| Crystal | System | Method | Remark | Mean optical dielectric constant |
|---|---|---|---|---|
| manganese-doped HfO2 in the polar Pca2_1 phase, Mn on 9.38% of cation sites with compensating V_O on 4.69% of O sites | stress-free, one quasi-random Hf29Mn3O61 cell | r²SCAN | not checked against measurements; the polar phase is strongly distorted | 4.64 |
| tetragonal (P42/nmc) ZrO2 with Ce on 12.5% of the cation sites | stress-free, one quasi-random Zr28Ce4O64 cell | LDA | not checked against measurements | 5.92 |
| ZrO2 in the tetragonal P42/nmc phase with 12.5% yttrium and 6.25% tungsten substitution on the cation sublattice | stress-free, one quasi-random Zr26Y4W2O64 cell | r2SCAN+rVV10 | not checked against measurements; the tetragonal cell is distorted, and is tetragonal only on average | 5.03 |
| tetragonal ZrO2 (P42/nmc) with cation sites 12.5% occupied by Nb and 3.12% vacant as charge compensation | stress-free, one quasi-random Zr27Nb4O64 cell | r2SCAN+rVV10 | not checked against measurements; the tetragonal cell is distorted, and is tetragonal only on average | 5.20 |
| tetragonal (P42/nmc) Hf0.5Zr0.5O2:Lu with Lu at a cation-site fraction of 6.25% and compensating V_O at an O-site fraction of 1.56% | stress-free, one quasi-random Hf15Zr15Lu2O63 cell | HSE | not checked against measurements | 4.55 |
| Be-doped monoclinic HfO2 (P21/c) with Be on 9.38% of cation sites and charge-compensating vacancies on 4.69% of O sites | stress-free, one quasi-random Hf29Be3O61 cell | LDA | not checked against measurements | 4.72 |
| polar orthorhombic (Pca21) ZrO2 with Y on 3.12% of the cation sites, Ga on 3.12% of the cation sites and compensating vacancies on 1.56% of the O sites | stress-free, one quasi-random Zr30YGaO63 cell | LDA | not checked against measurements | 5.41 |
| dysprosium-doped ZrO2 in the polar Pca2_1 phase, Dy on 6.25% of cation sites with compensating V_O on 1.56% of O sites | stress-free, one quasi-random Zr30Dy2O63 cell | GGA-PBEsol | not checked against measurements | 5.43 |